| Compound | Space group | Case | Method | Result | observed |
|---|---|---|---|---|---|
| Y2SiTe | R-3m | - | HSE06+D3 | D_calc 5.33 g/cm3; decomposition energy (negative if stable) 40 meV/atom | - |
| tetragonal ordered CaSe0.5S0.5 | #115 | - | HSE06 | computed direct band gap 4.10 eV | - |
| double perovskite Ca2MgWO6 (010) surface | - | - | r2SCAN | surface formation energy 1.23 J/m² | - |
| low quartz (SiO2) | - | point defect B_Si | the study of a defect (r2SCAN, along one configuration coordinate) | defect Huang-Rhys factor S 14.9; acceptor emission bandwidth at RT 0.952 eV | - |
| orthorhombic MnNi5 (010) surface | #65 | - | r2SCAN | surface formation energy 2.54 J/m² | - |
| monoclinic ZnAs2 | - | - | r2SCAN | bulk modulus B 60 GPa | bulk modulus = 56 GPa |
| orthorhombic Y3AlO6 | #36 | - | r2SCAN | single-particle level of the hole polaron measured from the VBM 1.96 eV; self-trapping energy for holes 0.62 eV; O-site self-trapped hole (STH) level above the valence band edge 1.96 eV | - |
| orthorhombic W2BeB (013) surface | #38 | - | r2SCAN | surface formation energy 3.59 J/m² | - |